At the HSE06-D3(BJ)//r2SCAN+rVV10 level, the reaction Ga(C2H5)* + 2 F* → Ga vacancy + GaF2(C2H5)(g) at a top Ga atom (originally bonded to 5 F) on GaF3(01-12) at its fivefold site (2.01 nm² cell) (remark: not checked against measurements; a state may be metastable) shows a desorption energy of the etch product of 3.35 eV.
According to HSE06-D3(BJ)//r2SCAN+rVV10, the reaction Cu(C2H5)2* → Cu vacancy + Cu(C2H5)2(g) at a top Cu atom (originally bonded to 4 Cl) on (001) surface of CuCl$_{2}$ (1.67 nm² cell) (remark: not checked against measurements; a lower magnetic state may exist; a state may be metastable; an electron also moves, which the equation doesn't show; its electronic state is in doubt) has a desorption energy of the etch product of 3.13 eV.
At the r2SCAN+rVV10 level, the reaction Hf(CO)* + 4 F* → Hf vacancy + HfF4(CO)(g) at a top Hf atom (originally bonded to 6 F) on (100) surface of HfF$_{4}$ (1.52 nm² cell) (remark: not checked against measurements) shows a desorption energy of the etch product of 3.84 eV.
According to RPBE//r2SCAN+rVV10, the reaction Zn(SCH3)* + F* → Zn vacancy + ZnF(SCH3)(g) at a top Zn atom (originally bonded to 4 F and 1 O) on fluorinated wurtzite ZnO(10-10), with 11.9 F per nm² (1.34 nm² cell) (remark: not checked against measurements; the surface is metastable, as it has a lower form) has a desorption energy of the etch product of 1.50 eV.
According to RPBE//r2SCAN+rVV10, the reaction Co(C2H5)2* → Co vacancy + Co(C2H5)2(g) at a top Co atom (originally bonded to 5 Cl) on (10$\bar{1}$4) surface of CoCl$_{2}$ (1.49 nm² cell) (remark: not checked against measurements; another spin state is close in energy; its electronic state is in doubt) has a desorption energy of the etch product of 0.88 eV.
At the rev-vdW-DF2//r2SCAN+rVV10 level, the reaction GaCl* + 2 F* → Ga vacancy + GaF2Cl(g) at a top Ga atom (originally bonded to 3 F and 2 O) on fluorinated β-Ga2O3(010), with 11.6 F per nm² (1.37 nm² cell) (remark: not checked against measurements; the surface is metastable, as it has a lower form) shows a desorption energy of the etch product of 3.97 eV.
According to ωB97M-V//r2SCAN+rVV10, the reaction Zr(CF3COO)4* → Zr vacancy + Zr(CF3COO)4(g) at a top Zr atom (originally bonded to 6 F) on β-ZrF4(100) (1.54 nm² cell) (remark: not checked against measurements; a state may be metastable) has a desorption energy of the etch product of 4.69 eV.
According to ωB97M-V//r2SCAN+rVV10, the reaction TiCl* + 3 F* → Ti vacancy + TiF3Cl(g) at a top Ti atom (originally bonded to 4 O and 2 F) on fluorinated anatase TiO$_{2}$(101) at 10.3 F/nm² (1.16 nm² cell) (remark: not checked against measurements) has a desorption energy of the etch product of 3.58 eV.
At the ωB97M-V//r2SCAN+rVV10 level, the reaction Al(HCOO)3* + 3 H* (on O) → Al vacancy holding 3 H + Al(HCOO)3(g) at a top Al atom (originally bonded to 3 O) on bare amorphous Al2O3 (1.11 nm² cell) (remark: not checked against measurements; one patch of a glass that a learned potential made) shows a desorption energy of the etch product of 4.25 eV.
At the ωB97M-V//r2SCAN+rVV10 level, the reaction InCl3(NMe3)* + 3 H* (on O) → In vacancy holding 3 H + InCl3(NMe3)(g) at a top In atom (originally bonded to 5 O) on bare (111) facet of bixbyite-structured In$_{2}$O$_{3}$ (1.78 nm² cell) (remark: not checked against measurements; a state may be metastable; the last uptake includes an O atom's return to its site) shows a desorption energy of the etch product of 2.64 eV.
According to ωB97M-V//r2SCAN+rVV10, the reaction AlBr3* → Al vacancy + AlBr3(g) at a top Al atom (originally bonded to 4 F and 2 O) on amorphous form of AlOF (in a rebuilt form of the surface, 1.39 nm² cell) (remark: not checked against measurements; a state may be metastable; one site of one small amorphous model) has a desorption energy of the etch product of 4.52 eV.
At the rev-vdW-DF2//r2SCAN+rVV10 level, the reaction Hf(OiPr)* + 3 Cl* → Hf vacancy + HfCl3(OiPr)(g) at a top Hf atom (originally bonded to 4 O and 3 Cl) on chlorinated monoclinic HfO2(-111), with 9.2 Cl per nm² (1.31 nm² cell) (remark: not checked against measurements; a state may be metastable; includes the strain of a crowded layer; may include a rearrangement of the surface) shows a desorption energy of the etch product of 1.47 eV.
According to HSE06-D3(BJ)//r2SCAN+rVV10, the reaction HfH2* + 2 F* → Hf vacancy + HfH2F2(g) at a top Hf atom (originally bonded to already come out onto the surface, 6.3 Å from its site, and has 6 F) on fluorinated ($\bar{1}$11) surface of monoclinic HfO$_{2}$ with 18.3 F atoms per nm² (in a rebuilt form of the surface, 1.31 nm² cell) (remark: not checked against measurements; the surface has many rebuilt forms, and lower ones may exist; the surface is metastable, as it has a lower form) has a desorption energy of the etch product of 2.78 eV.
At the ωB97M-V//r2SCAN+rVV10 level, the reaction NiCl2* → Ni vacancy + NiCl2(g) at a top Ni atom (originally bonded to 5 F) on (110) surface of NiF$_{2}$ (1.20 nm² cell) (remark: not checked against measurements; a state may be metastable) shows a desorption energy of the etch product of 4.47 eV.
According to r2SCAN+rVV10, the reaction Zn(OCH3)2* → Zn vacancy + Zn(OCH3)2(g) at a top Zn atom (originally bonded to 5 F) on ZnF2(110) (1.65 nm² cell) (remark: not checked against measurements) has a desorption energy of the etch product of 4.62 eV.
At the HSE06-D3(BJ)//r2SCAN+rVV10 level, the reaction Mg(C2H5)2* → Mg vacancy + Mg(C2H5)2(g) at a top Mg atom (originally bonded to 5 Cl) on MgCl2(10-14) (1.56 nm² cell) (remark: not checked against measurements) shows a desorption energy of the etch product of 2.56 eV.